cubic ZrFe4Ag in #216; r2SCAN meta-GGA; average Bader volume per Zr atom 13.8 Å^3; average Bader volume per Fe atom 13.5 Å^3; average Bader volume per Ag atom 18.1 Å^3
Mg4TiNb3N8 in R-3m; r2SCAN meta-GGA; average Bader volume per Mg atom 4.6 Å^3; average Bader volume per Ti atom 7.7 Å^3; average Bader volume per Nb atom 10.2 Å^3; average Bader volume per N atom 13.5 Å^3
orthorhombic BaTh2NpN5 in #71; r2SCAN meta-GGA; average Bader volume per Ba atom 26.1 Å^3; average Bader volume per Th atom 19.8 Å^3; average Bader volume per Np atom 15.1 Å^3; average Bader volume per N atom 15.5 Å^3
BaAl2Si2 in I4/mmm; r2SCAN meta-GGA; average Bader volume per Ba atom 25.5 Å^3; average Bader volume per Al atom 14.2 Å^3; average Bader volume per Si atom 28.9 Å^3
FeV4S8 in P63/mmc; r2SCAN meta-GGA; average Bader volume per Fe atom 10.4 Å^3; average Bader volume per V atom 9.1 Å^3; average Bader volume per S atom 21.1 Å^3
orthorhombic Cs2Bi2ZnSe5 in #62; r²SCAN+rVV10; average Bader volume per Cs atom 38.7 Å^3; average Bader volume per Bi atom 24.0 Å^3; average Bader volume per Zn atom 14.6 Å^3; average Bader volume per Se atom 36.6 Å^3
orthorhombic Sr2PtSn3 in #69; r2SCAN meta-GGA; average Bader volume per Sr atom 21.0 Å^3; average Bader volume per Pt atom 34.2 Å^3; average Bader volume per Sn atom 34.5 Å^3
orthorhombic C10H10N4O6 in #43; r²SCAN+rVV10; average Bader volume per C atom 9.8 Å^3; average Bader volume per H atom 4.5 Å^3; average Bader volume per O atom 15.8 Å^3; average Bader volume per N atom 9.4 Å^3
hexagonal LaZn5 in #191; r2SCAN meta-GGA; average Bader volume per La atom 22.8 Å^3; average Bader volume per Zn atom 16.9 Å^3
orthorhombic Ba2RhPt in #38; r2SCAN meta-GGA; average Bader volume per Ba atom 29.9 Å^3; average Bader volume per Rh atom 30.8 Å^3; average Bader volume per Pt atom 33.4 Å^3
monoclinic CeRuSn in #12; r2SCAN meta-GGA; average Bader volume per Ce atom 21.4 Å^3; average Bader volume per Ru atom 21.7 Å^3; average Bader volume per Sn atom 25.5 Å^3
triclinic MnV3Sb2(PO4)6 in #1; r²SCAN+U; average Bader volume per Mn atom 10.2 Å^3; average Bader volume per V atom 7.6 Å^3; average Bader volume per Sb atom 20.7 Å^3; average Bader volume per P atom 2.9 Å^3; average Bader volume per O atom 15.8 Å^3
AgNi2CoF8 in Cmmm; r²SCAN+U; average Bader volume per Ag atom 15.1 Å^3; average Bader volume per Ni atom 9.2 Å^3; average Bader volume per Co atom 8.6 Å^3; average Bader volume per F atom 12.9 Å^3
monoclinic Ni5Si2 in #15; r2SCAN meta-GGA; average Bader volume per Ni atom 11.2 Å^3; average Bader volume per Si atom 10.2 Å^3
cubic Ca6ScS8 in #225; r2SCAN meta-GGA; average Bader volume per Ca atom 13.3 Å^3; average Bader volume per Sc atom 10.2 Å^3; average Bader volume per S atom 33.4 Å^3
hexagonal MnTi3O8 in #186; r²SCAN+U; average Bader volume per Mn atom 6.8 Å^3; average Bader volume per Ti atom 6.9 Å^3; average Bader volume per O atom 13.1 Å^3
tetragonal Tm5Ir4Ge10 in #127; r2SCAN meta-GGA; average Bader volume per Tm atom 15.4 Å^3; average Bader volume per Ir atom 22.5 Å^3; average Bader volume per Ge atom 18.7 Å^3
orthorhombic Ba2YMnTe5 in #36; r²SCAN+rVV10; average Bader volume per Ba atom 28.1 Å^3; average Bader volume per Y atom 16.6 Å^3; average Bader volume per Mn atom 15.8 Å^3; average Bader volume per Te atom 45.3 Å^3
tetragonal KNa2Hg4 in #139; r2SCAN meta-GGA; average Bader volume per K atom 21.8 Å^3; average Bader volume per Na atom 10.7 Å^3; average Bader volume per Hg atom 38.2 Å^3
monoclinic Sc4HfZr in #15; r2SCAN meta-GGA; average Bader volume per Sc atom 20.1 Å^3; average Bader volume per Hf atom 35.0 Å^3; average Bader volume per Zr atom 29.6 Å^3
monoclinic LaNi2O4 in #15; r²SCAN+U; average Bader volume per La atom 17.3 Å^3; average Bader volume per Ni atom 9.6 Å^3; average Bader volume per O atom 11.9 Å^3
orthorhombic CaNiAl in #57; r2SCAN meta-GGA; average Bader volume per Ca atom 15.0 Å^3; average Bader volume per Ni atom 27.3 Å^3; average Bader volume per Al atom 14.9 Å^3
monoclinic PS in #14; r²SCAN+rVV10; average Bader volume per P atom 20.1 Å^3; average Bader volume per S atom 27.9 Å^3
cubic TaWO6 in #225; r2SCAN meta-GGA; average Bader volume per Ta atom 9.0 Å^3; average Bader volume per W atom 8.5 Å^3; average Bader volume per O atom 15.5 Å^3
orthorhombic Mg6NiPd5 in #65; r2SCAN meta-GGA; average Bader volume per Mg atom 5.5 Å^3; average Bader volume per Ni atom 21.6 Å^3; average Bader volume per Pd atom 26.0 Å^3
monoclinic CaY2Ni4Ga2 in #12; r2SCAN meta-GGA; average Bader volume per Ca atom 14.3 Å^3; average Bader volume per Y atom 16.5 Å^3; average Bader volume per Ni atom 18.7 Å^3; average Bader volume per Ga atom 19.8 Å^3
orthorhombic AgMnO2 in #63; r²SCAN+U; average Bader volume per Ag atom 18.6 Å^3; average Bader volume per Mn atom 8.1 Å^3; average Bader volume per O atom 11.9 Å^3
orthorhombic RbBrO4 (rubidium perbromate) in #62; r2SCAN meta-GGA; average Bader volume per Rb atom 26.0 Å^3; average Bader volume per Br atom 9.4 Å^3; average Bader volume per O atom 18.2 Å^3
KLaSe4 in P4/nbm; r²SCAN+rVV10; average Bader volume per K atom 21.5 Å^3; average Bader volume per La atom 21.4 Å^3; average Bader volume per Se atom 31.9 Å^3
monoclinic LiTeF5 in #9; r2SCAN meta-GGA; average Bader volume per Li atom 3.1 Å^3; average Bader volume per Te atom 16.8 Å^3; average Bader volume per F atom 16.7 Å^3
orthorhombic LaAu3Zn2 in #63; r2SCAN meta-GGA; average Bader volume per La atom 23.2 Å^3; average Bader volume per Au atom 23.8 Å^3; average Bader volume per Zn atom 13.4 Å^3
monoclinic Ti2V2Al in #12; r2SCAN meta-GGA; average Bader volume per Ti atom 13.0 Å^3; average Bader volume per V atom 16.0 Å^3; average Bader volume per Al atom 20.3 Å^3